{"compound": "Ti diffusion along the coincidence interface of Rh(111) with Si-terminated 3C-SiC(111)", "system": "matched at 4:3 surface cells, rotated by 30°, SiC strained by 0.7% and 0.7%", "method": "GGA-PBEsol", "remark": "the same calculation in r2SCAN missed its lab check; an idealized interface", "segregation energy from its most stable site in bulk Rh (negative if bound) [eV]": -0.12}
{"compound": "Pd diffusion along the coincidence interface of Rh(111) with Al-terminated α-Al2O3(0001)", "system": "matched at 3:1 surface cells, rotated by 30°, Al2O3 strained by -2.2% and -2.2%", "method": "GGA-PBEsol", "remark": "the same calculation in r2SCAN missed its lab check; an idealized interface; the cell's two interfaces act on each other across the thin layer", "segregation energy from its most stable site in bulk Rh (negative if bound) [eV]": -0.19}
{"compound": "Mn diffusion within the Σ5 symmetric tilt grain boundary with (310) boundary plane and [001] tilt axis in fcc Rh", "method": "GGA-PBEsol", "remark": "the same calculation in r2SCAN missed its lab check", "segregation energy from its most stable site in bulk Rh (negative if bound) [eV]": 0.07}
{"compound": "lateral Re diffusion within the coincidence-lattice interface of Rh(111) on Ti-terminated TiN(111)", "system": "coincidence-site match of 16:13 surface cells, θ = 13.9°, TiN strain -0.4%, -0.4%", "method": "GGA-PBEsol", "remark": "the same calculation in r2SCAN missed its lab check; an idealized interface; metastable, as the host can rebuild around the defect; not relaxed in its magnetic state", "segregation energy from its most stable site in bulk Rh (negative if bound) [eV]": 0.18}